Within r2SCAN, LuSnTaO6 (P21/c) is found to have a theoretical density of 8.62 g/cc, a decomposition energy (negative if stable) of 41 meV atom⁻¹ and a cohesive energy (E_coh) of 6.55 eV atom⁻¹. K2CuBeCl6 (P21/m) was studied in r2SCAN+rVV10, where its largest atomic magnetic moment equals 0.58 Bohr magnetons, its magnetization equals 0.00 T and its energy by which FM order is favored over the best competing order equals -10.3 meV per magnetic atom.